Calculated properties

| compound | space group | system | theory | result | experiment |
|---|---|---|---|---|---|
| Bi-II | - | - | GGA-PBEsol | DOS near EF (about ±0.4 eV) 0.544 states/eV per atom | - |
| V2Sn3S8Se2 | P3m1 | +3% biaxial strain in the (0001) plane | GGA-PBEsol | DOS near EF (about ±0.4 eV) 0.455 states/eV per atom; spin polarisation near the Fermi level 76.49 %; maximum local spin moment 1.321 μ_B | - |
| NbSi7C8 | P3m1 | - | GFN1-xTB (tight binding) | DOS near EF (about ±0.4 eV) 0.220 states/eV per atom | - |
| L12 MnZn3 | Pm-3m | spins alternating (110) planes | RPBE | DOS near EF (about ±0.4 eV) 0.443 states/eV per atom; maximum local spin moment 3.080 μ_B | MnZn3 (α): ordered moment = 2.5 μB (for Mn, neutron diffraction) |